First-principles data

* calcium cadmium zinc selenide (CaCdZnSe3) in Imm2: PET-OMAD-S (machine-learned potential) frequency of the lowest Γ-point optical mode (negative values denote imaginary frequencies) 27.91 cm-1
* sodium silver oxide (NaAgO2) in Pmmm: PBEsol frequency of the lowest Γ-point optical mode (negative values denote imaginary frequencies) 67.62 cm-1
* Fe2AgSe2 in I4/mmm: PET-OMat-S (machine-learned potential) frequency of the lowest Γ-point optical mode (negative values denote imaginary frequencies) 14.29 cm-1
* rubidium zinc phosphide (RbZn4P3) in R-3m: MACE-MPA-0 (machine-learned potential) frequency of the lowest Γ-point optical mode (negative values denote imaginary frequencies) 44.36 cm-1
* hafnium tin manganese nitride (HfSnMnN) in Cmcm: rVV10 frequency of the lowest Γ-point optical mode (negative values denote imaginary frequencies) -204.4 cm-1
* SnSb2O6 in P-31m: MACE-MPA-0 (machine-learned potential) frequency of the lowest Γ-point optical mode (negative values denote imaginary frequencies) 61.99 cm-1
* ScInPo2 in P-3m1: SG4 frequency of the lowest Γ-point optical mode (negative values denote imaginary frequencies) 55.76 cm-1
* HfPd2Te3Se3 in P3m1: MACE-MPA-0 (machine-learned potential) frequency of the lowest Γ-point optical mode (negative values denote imaginary frequencies) 11.17 cm-1